Calculated properties

PBEsol on r2SCAN geometries gives iridium diffusion by exchange with a vacancy in vanadium nitride in P6̄m2 (on N's site, paired with a vacancy of N) (remark: the same calculation in r2SCAN missed its lab check; may not be converged with the cell's size; an upper bound) a Q at fixed vacancy concentration of 2.28 eV.
r²SCAN predicts that lanthanum diffusion by exchange with a vacancy in tantalum nitride in P6̄m2 (on Ta's site, paired with a vacancy of Ta) (remark: this method missed its lab check; may not be converged with the cell's size; a structure wasn't relaxed in its final electronic state) has a Q at fixed vacancy concentration of 2.41 eV.
RPBE on r2SCAN geometries predicts that lanthanum diffusion by exchange with a vacancy in hafnium carbide in Fm3̄m (on Hf's site, paired with a vacancy of Hf) (remark: the same calculation in r2SCAN missed its lab check; an upper bound; a lower path may be missing) has a Q at fixed vacancy concentration of 2.38 eV.
optB86b-vdW on r2SCAN geometries gives bismuth diffusion by exchange with a vacancy in nickel monoaluminide in Pm3̄m (starting from Bi on Ni's site and a vacancy of Ni, whose lowest pair has Bi moved to Al's site) (remark: the same calculation in r2SCAN missed its lab check; may not be converged with the cell's size; an upper bound) a Q at fixed vacancy concentration of 1.64 eV.
RPBE on r2SCAN geometries predicts that chromium diffusion by exchange with a vacancy in molybdenum phosphide in P6̄m2 (on Mo's site, paired with a vacancy of Mo) (remark: the same calculation in r2SCAN missed its lab check) has a Q at fixed vacancy concentration of 3.76 eV.
optB86b-vdW on r2SCAN geometries gives Ag migration by the vacancy mechanism in TiSi in Pnma (on Ti's site, paired with a vacancy of Ti, axes b < c < a) (remark: the same calculation in r2SCAN missed its lab check) a Q at fixed vacancy concentration of 2.79 eV.
r²SCAN gives tantalum diffusion by exchange with a vacancy in OsAl in Pm3̄m (starting from Ta on Os's site and a vacancy of Os, whose lowest pair has Ta moved to Al's site) (remark: this method missed its lab check; an upper bound) a Q at fixed vacancy concentration of 2.57 eV.
RPBE on r2SCAN geometries gives Ge migration by the vacancy mechanism in MoC in P-6m2 (on Mo's site, paired with a vacancy of Mo) (remark: the same calculation in r2SCAN missed its lab check) a Q at fixed vacancy concentration of 2.07 eV.